DFT results

At the r2SCAN+rVV10 level, a full inhibitor layer of 3-hexyne (bound by hexyne → C6H9* + ½ H2) on bare W(110) (1.48 nm² cell, 3.4 molecules per nm²) (remark: this method missed its lab check on layers' densities and losses) shows a mean energy of reaction per molecule of -3.79 eV and a reaction energy of putting back the most weakly held molecule of -2.96 eV.
At the HSE06 + a hydrogenic model with r2SCAN's band mass level, an Al interstitial in B20 RuSi (remark: an unsure finite-size correction; a lower state may be missing; spin-orbit coupling matters here, and is left out; a less sure level; a level near a band edge may be too shallow; this method missed its lab check) shows a charge-state transition level (+/0) referenced to the VBM of 0.74 eV and a charge-state transition level (+/0) under the CBM of 0.01 eV.
At the optB88-vdW//rev-vdW-DF2 level, the bond-breaking step HCN* → CH* + N* on carbon-precovered iridium (111), 3.9 C nm⁻² (1.03 nm² cell) (remark: the same calculation in rev-vdW-DF2 missed its lab check on clean surfaces' barriers; the barrier may be too high, as the path starts above the reactants' lowest state; the layer rearranges into a higher form than its reference, and a lower one may exist; the search may have missed a lower arrangement of the layer) shows an E$_{TS}$ − E$_{IS}$, with the adsorbed reactant as initial state of 1.65 eV, an activation barrier for the back reaction starting from separately adsorbed products of 1.75 eV, an apparent activation barrier, referenced to the gas-phase reactant of 0.64 eV and a ΔE$_{TS}$ relative to the clean surface (gas-phase reference for both) of 0.99 eV.
At the rev-vdW-DF2 level, CH2CC adsorbed on Si-terminated C49-TiSi2(021) (axes a < c < b) (remark: this method missed its lab check) shows a ΔE$_{form}$ (ref. CH$_4$(g) and H$_2$(g)) of 3.67 eV.
According to r2SCAN+rVV10, isolated Cd atom on suspended pristine single-layer h-BN (at the transition state for passing through) has a ΔE$_{def}$(sheet) of 12.28 eV.
According to HSE06 on r2SCAN geometries, an In atom (neighbours O at 2.03, 2.07, 2.09, 2.16 and 2.25 Å; nearest metal In at 3.15 Å; 2.83 Å from the defect) at interstitial H (charge +1; as a hydroxyl; nearest metals In at 2.6 Å, Ga at 2.8 Å, In at 2.8 Å, Ga at 3.0 Å and Ga at 3.0 Å) in amorphous In-Ga oxide (In:Ga = 1:1) (remark: such values missed their lab check, which had only other elements; a learned potential made the glass) has a ¹¹⁵In quadrupolar coupling constant C_Q of 362 MHz and a η (EFG) of 0.74.
According to DLPNO-CCSD(T)/CBS//B3LYP-D4 plus ωB97M-V/SMD solvation, the rupture of the Si–N linkage of Si(OH)$_3$–N(SiH$_3$)$_2$ (a molecular model of silicon nitride) by HF and H$_3$O⁺ acting together in water (3 further explicit waters, etchant at 1 mol/L, its parts already together, associative path) (remark: this method missed its lab check) has a free energy of the pre-reaction complex with respect to the isolated reactants at 25 °C of 28.3 kJ/mol, a Gibbs free energy of the first transition state (Si-F bond formation and 2 H transfers) relative to the separated reactants at 25 °C of 59.2 kJ/mol, a ΔG$_{IM}$ relative to the sum of the isolated reactants (adduct intermediate, T = 25 °C) of 5.8 kJ/mol, a Gibbs energy of the Si–N cleavage transition state (TS2) at 25 °C measured from the reactants at infinite separation of 14.6 kJ/mol and a ΔG$_{PC}$ relative to isolated reactants (T = 25 °C) of -39.6 kJ/mol.
According to DD-PBE0 on HSE06 geometries, a zinc divacancy in ZnGaInO$_4$ [P2/m, monoclinic] (Ga and Zn ordered in rows, charge -1, spin 1/2, about C1 symmetry, nucleus: Ga with 5 O at 1.88 to 2.06 Å, 2.89 Å from the atom with the most spin) has a nuclear quadrupole coupling constant (NQCC) of gallium-69 of 25.3 MHz and a net unpaired spin inside the atomic Voronoi polyhedron of -0.001 electrons.
According to r2SCAN+rVV10, a full inhibitor layer of methanethiol (bound by MeSH + OH* → CH3S* + H2O) on amorphous Al2O3 with 7.2 OH per nm² (1.11 nm² cell, 4.5 molecules per nm²) (remark: this method missed its lab check on layers' densities and losses; one patch of a glass that a learned potential made; the full layer is unfavourable at 200 °C and 100 Pa; the slab has a lower form) has a mean energy of reaction per molecule of 0.28 eV and a reaction energy of putting back the most weakly held molecule of 0.27 eV.
At the harmonic transition-state theory on rev-vdW-DF2 level, the β-Mo$_2$N(001) surface reaction MoONCl$_3$(ad) + H(ad) → MoONCl$_2$(ad) + HCl(ad) (Mo/N termination) (remark: this method missed its lab check on barriers; the saddle is mainly another motion than the bond's breaking) shows a log10 of the forward rate coefficient in s⁻¹ per surface site at 200 °C, for unit coverages of the reactants of -9.9, a log10 of the forward rate coefficient in s⁻¹ per surface site at 300 °C, for unit coverages of the reactants of -5.6, a log10 of the forward rate coefficient in s⁻¹ per surface site at 400 °C, for unit coverages of the reactants of -2.6 and a log10 of the backward rate constant in site⁻¹ s⁻¹ at 300 °C and unit coverages of -1.3.
At the r2SCAN ΔSCF on HSE06 geometries level, an Al atom (bonded to 6 O at 1.88 to 2.15 Å; 4.5 Å into the amorphous Al2O3 from the interface) in a stack of orthorhombic HfO2(100) on amorphous Al2O3 (remark: atoms' shifts narrowly missed their lab check; one small model of the interface; the frozen core made Al's shifts 12% off in test molecules) shows an Al 2p core-level shift with respect to the mean binding energy in the a-Al$_2$O$_3$ interior of 0.51 eV.
According to optB88-vdW//rev-vdW-DF2, the BBB ring adsorbed on Rh(111) (remark: the same calculation in rev-vdW-DF2 missed its lab check; some starts fell apart, so it may be short-lived) has a ΔE$_{form}$ (ref. BH$_3$(g) and H$_2$(g)) of -2.45 eV.
At the r2SCAN+rVV10 level, the etch step (*O)SiF3 + CH2F2(g) → *OCH2F + SiF4(g) (CH2F2 breaking the last Si-O back bond; once the site has reacted with 2 HF) on a-SiO$_2$ surface with OH coverage of 4.1 nm⁻² (at the Si that starts bonded to F at 1.56, F at 1.57, F at 1.57 and O at 1.60 Å, whose 1.60 Å bond breaks, 1.45 nm² cell) (remark: this method missed its lab check on barriers; one patch of a glass that a learned potential made; one site of one small amorphous model; the surface is metastable, as it has a lower form) shows an intrinsic activation barrier (referenced to the adsorbed reactants) of 2.04 eV, a relative TS energy (separated reactants = 0) of 1.66 eV, a reverse barrier from the adsorbed products of 1.95 eV and a largest forward energy span between any two states of the reaction profile, including desorption of 2.04 eV.
According to ωB97M-V/SMD//B3LYP-D4, the aqueous-phase hydrolysis of the Si-O linkage by H$_3$O⁺ in the Si(OSiH$_3$)$_2$Cl-OSiH$_3$ cluster representing SiO$_2$ (3 further explicit waters, etchant at 1 mol/L, associative path) (remark: this method missed its lab check; the change with temperature is unreliable; a lower path may exist; probably too high, as the hydronium must stay beside the bond) has an activation free energy at 80 °C (largest rise from the reactants or any earlier minimum) of 127.4 kJ/mol, a log10 of the reaction rate per bond in 1/s from the Eyring equation at 80 °C with 1 M etchant of -6.0, an activation free energy at 160 °C (largest rise from the reactants or any earlier minimum) of 143.6 kJ/mol and a log10 of the reaction rate per bond in 1/s from the Eyring equation at 160 °C with 1 M etchant of -4.4.
At the HSE06 on r2SCAN geometries level, slip by 1/2[1-10] on (111) in ZnTe [F-43m] (in the shuffle set, with 2×10²⁰ free holes per cm³) (remark: not checked against measurements) shows an unstable stacking energy, atoms relaxed only perpendicular to the fault plane of 736 mJ/m².
According to rev-vdW-DF2, C [P6$_3$/mmc, hexagonal] (graphitic structure) has a lattice parameter a of 2.465 Å and a unit-cell parameter c of 6.653 Å.
According to r2SCAN + a wind-force scattering model, the impurity-diffusion jump of one nickel atom into a neighboring gold vacancy in Au [Fm$\bar{3}$m, cubic] (2.92 Å jump with fractional vector 0, 0.5, 0.5) (remark: this method missed its lab check; rough, as its electronic state may switch along the path; two electronic states nearly tie, and the other would give another value; not relaxed in its magnetic state) has a wind effective charge–resistivity product K for current along the hop direction (negative if the atom is pushed with the electrons) of -48 micro-ohm cm.
According to PBEsol on HSE06 geometries, an Al interstitial in Si (charge +2, spin 1/2, about Td symmetry, nucleus: Si with 4 Si at 2.36 to 2.43 Å and 1 Al at 2.48 Å, 2.48 Å from the atom with the most spin, mean of 4 alike) (remark: another electronic state than HSE06's; not a gapped ground state in this method; the isotropic part lacks core polarization) has an isotropic hyperfine constant a(²⁹Si) of 0.29 MHz and a ²⁹Si anisotropic HFCC A$_{aniso}$ (A∥ = A$_{iso}$ + 2A_aniso) of -0.12 MHz.
At the r2SCAN+rVV10 level, a polar o-phase (Pca21) HfO$_2$ (111) film with 2 layers of metal ions and vacuum on both sides (polar axis c, with 4 H2O taken up on each face and 1 × (H⁺ taken off on the positive face and H⁺ added on the negative face) per 45 Å² cell) (remark: not checked against measurements) shows an ECoN in cation layer 1 (numbered from the positive face of the polarization) of 6.8 and an ECoN in cation layer 2 (numbered from the positive face of the polarization) of 6.6.
At the RPBE at r2SCAN's lattice level, interstitial O in rutile SnO2 [P42/mnm] (charge 0, C2 symmetry) shows an O-O bond distance at the defect site of 1.517 Å.
At the HSE06-D3(BJ) on r2SCAN+rVV10 geometries level, one Ne atom on free-standing monolayer 1H-WS2 with two S vacancies, one in each face and as close as they can be (in its physisorption well) shows a calculated electronic bandgap at the Gamma point (periodic sheet, 79 atoms) of 1.83 eV.
At the harmonic transition-state theory on r2SCAN+rVV10//rev-vdW-DF2 level, SiH$_2$Br$_2$* → SiHBr$_2$* + H* on the Si-terminated tetragonal WSi$_2$(112) surface (remark: the same calculation in rev-vdW-DF2 missed its lab check on barriers) shows a log10 k$_f$(200 °C) in s⁻¹ of 7.6, a log10 k$_f$(300 °C) in s⁻¹ of 8.4, a log10 k$_f$(400 °C) in s⁻¹ of 9.0, a log10 of the backward rate constant in site⁻¹ s⁻¹ at 300 °C and unit coverages of -3.9 and a base-10 logarithm of the reactive sticking coefficient at 300 °C of -4.1.
According to ωB97M-V//ωB97X-D3(BJ), the gas-phase dissociative ionization e⁻ + AcOEt → CH3CH2OCO + CH3⁺ + 2 e⁻ (parent molecule: ethyl acetate) has a 0 K thermochemical threshold energy of 13.77 eV.
At the DFT (PBEsol) level, Al$_{0.75}$Sc$_{0.25}$N in the NaCl (B1) structure containing 16.7% gallium on the metal sites (stress-free, one quasi-random Al28Sc12Ga8N48 cell) (remark: the same calculation in r2SCAN+rVV10 missed its lab check) shows an energy referenced to the wurtzite polymorph of 169.2 meV per formula unit.
At the optB88-vdW//rev-vdW-DF2 level, the (10-10) surface of Ti5Si3 [P63/mcm] (outer planes as cut: Ti2/Si2/Si2/Ti2 at depths of 0.0/0.4/1.8/2.1 Å) (remark: not checked against measurements) shows a vacuum work function of 4.08 eV. In the lab, Ti5Si3 (P63/mcm) shows a work function of 3.71 eV.
At the HSE06 + transition-state theory with r2SCAN prefactors level, single hydrogen atom at an oxygen vacancy site in amorphous In-Ga-Zn oxide, cation ratio In:Ga:Zn = 4:1:1 (mean over sites) (remark: a learned potential made the glass; not checked against measurements; in r2SCAN it would probably ionise first at some sites) shows a base-10 logarithm of the transition-state-theory rate (per second) for metal-bound H to hydroxyl conversion over the lowest barrier, q = +1, 100 °C of -2.0, a base-10 logarithm of the transition-state-theory rate (per second) for metal-bound H to hydroxyl conversion over the lowest barrier, q = +1, 250 °C of 2.2 and a base-10 logarithm of the transition-state-theory rate (per second) for metal-bound H to hydroxyl conversion over the lowest barrier, q = +1, 400 °C of 4.7.
At the ωB97M-V//ωB97X-D3(BJ) level, gaseous WOCl2⁺ (cation of: dichlorooxotungsten) shows a ground-state spin multiplicity (2S + 1) of 2.
According to r2SCAN meta-GGA, tungsten substituted for molybdenum at the (112)[1$\bar{1}$0] symmetrical tilt grain boundary in C11b-structured MoSi$_2$ (most stable site, one solute atom per 0.82 nm²) has a shortest W-Si distance from the solute of 2.59 Å, a shortest W-Mo distance from the solute of 3.37 Å, a Bader charge of the W solute of 0.32 e and a Voronoi atomic volume of segregated W of 15.6 Å^3.
At the LC-ωPBE-D3(BJ)/SMD//B3LYP-D4 level, H$_2$O$_2$-induced Ge–Si bond oxidation in aqueous medium for a cluster mimicking SiGe beneath a native oxide film (Ge(OSiH$_3$)$_2$(SiH$_3$)-SiH$_3$) (3 further explicit waters, etchant at 1 mol/L, multistep oxidation) (remark: this method missed its lab check; the change with temperature is unreliable; ωB97M-V's barriers for Ge and SiGe are far above those from measured etch rates) shows a log10 of the reaction rate per bond in 1/s from the Eyring equation at 80 °C with 1 M etchant of -5.6.
At the rev-vdW-DF2 level, a parallel bilayer of WS2 sliding from AbA BcB to AbA CaC stacking (under a vertical pressure of 2 GPa, sites lettered from the bottom, anions in capitals) (remark: not checked against measurements) shows an a (fixed at the monolayer value) of 3.170 Å, a change in the vacuum-to-vacuum electric potential difference, top minus bottom of 180.3 mV, a magnitude of ΔP_2D/2 on switching (out-of-plane dipole per unit area) of 0.798 pC/m, a C$_{11}$ (2D, monolayer) of 150.3 N/m and a C$_{12}$ (2D, monolayer) of 31.2 N/m.
According to HSE06 (relaxed in HSE06), interstitial O in non-crystalline Ga-Zn oxide of metal ratio Ga:Zn = 5:1 (at a site where it rests at charge 0 as a peroxide ion, with O bonded to Ga at 1.84 Å, and O bonded to Ga at 1.87 Å, Ga at 1.93 Å) (remark: a learned potential made the glass; not checked against measurements, and a related check on crystals missed; one site in one model) has a charge-state transition level (0/2−) referenced to the VBM of 1.75 eV.
According to ωB97M-V//PBE0-D3(BJ) in PySCF, the gas-phase reaction B(OH) → B + OH (remark: not checked against measurements) has an enthalpy of bond dissociation at 298 K of 665.6 kJ/mol.